α-quartz SiO2 (P3221), interstitial B, net spin 1 μB at charge 0 and 0 μB at charge -1, in a metastable form at charge 0
functional: DD-r2SCAN
remark: one charge is never the lowest (negative U)
mass-weighted displacement ΔQ between charge states 0 and -1: 7.52 amu^½ Å
maximum ionic displacement between the 0 and -1 charge states: 1.39 Å

HfC (Fm-3m), Pd migration by the vacancy mechanism, on Hf's site, paired with a vacancy of Hf
functional: PBEsol on r2SCAN geometries
remark: the same calculation in r2SCAN missed its lab check; a lower path may be missing
Q at fixed vacancy concentration: 3.13 eV

electron-impact appearance of Cl⁺ from gaseous ScCl₃(thf), with neutral ScCl₂(thf) and 2 e⁻ as co-products, thf: tetrahydrofuran
functional: PBE0-D3(BJ)//ωB97X-D3(BJ)
remark: not checked against measurements
thermodynamic energy threshold E_thr at 0 K: 18.18 eV

AlH2(Me-amd) adsorbed on Al-terminated NiAl(100), Me-amd: N,N'-dimethylacetamidinate
functional: rev-vdW-DF2
shortest adsorbate-surface Al-Al bond length: 2.63 Å
shortest adsorbate-to-substrate N–Al bond distance: 1.99 Å
shortest adsorbate-to-substrate C–Al bond distance: 2.12 Å
shortest adsorbate-to-substrate H–Al bond distance: 1.71 Å
Al–N bond length in the adsorbate: 2.01 Å
longest C-N bond length in the adsorbate: 1.54 Å

gaseous SiF3(NiPr2), name: (diisopropylamino)trifluorosilane
functional: G0W0@ωB97X-D3(BJ)//ωB97X-D3(BJ)
remark: not checked against measurements
EB of occupied level 27 (numbered from the HOMO, degenerate levels grouped): 38.1 eV

C at the Σ9 (114)[1-10] symmetric tilt grain boundary in fcc Ir, interstitial, 0.8 solute atoms per nm²
functional: r²SCAN
remark: a lower structure may exist
shortest C-Ir contact: 1.96 Å
Bader charge of the C solute: -0.58 e
change in grain boundary normal expansion with respect to the clean boundary: 0.05 Å

gaseous SiF(NH2)3, name: triaminofluorosilane
functional: binary-encounter-Bethe (BEB) theory on G0W0 levels//ωB97X-D3(BJ)
remark: not checked against measurements
total electron-impact ionization cross section at 10 eV: 0.0268 Å²
total electron-impact ionization cross section at 12 eV: 0.504 Å²
total electron-impact ionization cross section at 15 eV: 1.48 Å²
total electron-impact ionization cross section at 20 eV: 3.78 Å²
total electron-impact ionization cross section at 30 eV: 7.53 Å²
total electron-impact ionization cross section at 50 eV: 11.0 Å²

CH₂C(CH₂)NC on the Ni-terminated (100) surface of δ-Ni₂Si (axes b < a < c) bearing 7.6 Si atoms per nm², in-plane cell area 1.05 nm²
functional: rev-vdW-DF2
net adsorbate charge (Bader partitioning of the electron density): -1.60 e
adsorbate-induced work function change: -0.62 eV
highest harmonic vibrational frequency of the adsorbate: 3059 cm^-1

ZrSiO₄ (I4₁/amd, No. 141), Se at the O position (SeO)
functional: DD-RSH-CAM
remark: an unsure finite-size correction
(+4/+6) defect level above the top of the valence band: 2.28 eV
(+4/+6) defect level below the bottom of the conduction band: 5.72 eV

Ta (P4₂/mnm, No. 136), vacancy-trapped sulfur, lowest-energy Ta site
functional: r²SCAN
remark: not checked against measurements; includes the vacancy's move to another kind of site
log10 of the vacancy-to-host-atom ratio at which half of the sulfur is trapped at 100 °C: -43.5
log10 of the vacancy-to-host-atom ratio at which half of the sulfur is trapped at 400 °C: -24.3
log10 of the vacancy-to-host-atom ratio at which half of the sulfur is trapped at 800 °C: -15.5

clean (0001) surface of ruthenium, band of the C-O stretch of CO bonded to W (the lower in wavenumber of 2 such; 2 modes per cell) at the reacting site after the step W(CO)6 → W(CO)5* + CO*, in-plane cell area of 1.0 nm²
functional: r2SCAN+rVV10
remark: not checked against measurements; the product may have lower forms
IR intensity per cell with the field normal to the surface: 23 km/mol

clean In₀.₅Ga₀.₅As(110) surface after uptake of 8.2 Cl atoms/nm², removal of one surface atom as GaCl3(g), surface area of 1.46 nm² per cell
functional: HSE06//r2SCAN+rVV10
remark: not checked against measurements; a rebuilt layer, which a real surface needn't reach; an upper bound; the alloy is an ordered stand-in
ΔE_rem (minimum over sites found, any ligands supplied by the surface): 1.40 eV

gaseous SnH2(OMe2), name: (dimethyl ether)dihydridotin
functional: binary-encounter-Bethe (BEB) theory on G0W0 levels//ωB97X-D3(BJ)
remark: not checked against measurements
total electron-impact ionization cross section at 50 eV: 13.3 Å²
total electron-impact ionization cross section at 70 eV: 13.5 Å²
total electron-impact ionization cross section at 100 eV: 12.7 Å²
total electron-impact ionization cross section at 200 eV: 9.74 Å²
total electron-impact ionization cross section at 500 eV: 5.58 Å²
total electron-impact ionization cross section at 1000 eV: 3.35 Å²

Cu (Fm-3m, No. 225), Mn_Cu + O_i defect complex, 108-atom host supercell
functional: r²SCAN
remark: not checked against measurements
maximum binding energy among the configurations examined (attraction positive): 0.478 eV

Ti occupying Ru sites at the coincidence-lattice interface of RuAl(110) against N-terminated TiN(111), solute coverage 1 atom per 1.64 nm², 13:21 coincidence cell, 11.3° rotation, TiN strained 1.7% and -1.2%
functional: RPBE
remark: the same calculation in r2SCAN missed its lab check; an idealized interface, with no sites tried inside the TiN
Rice-Wang embrittlement energy per solute atom, signed negative for embrittlers and positive for cohesion enhancers, solute ending up on the RuAl fracture surface: 1.59 eV

cleavage of adsorbed SiHCl₃ to adsorbed SiHCl₂ plus adsorbed Cl on Ni/Si-terminated NiSi(111) precovered to 1.9 dmap per nm², 1.54 nm² cell, dmap: 1-dimethylamino-2-propoxide
functional: harmonic transition-state theory on rev-vdW-DF2
remark: this method missed its lab check on clean surfaces' barriers; the layer has a lower arrangement that the search missed; the saddle is mainly another motion than the bond's breaking
log10(kf/s⁻¹) at 200 °C: 7.2
log10(kf/s⁻¹) at 300 °C: 7.9
log10(kf/s⁻¹) at 400 °C: 8.5
lg(k_rev/s⁻¹) at 300 °C, site-normalised, unit coverages: -5.3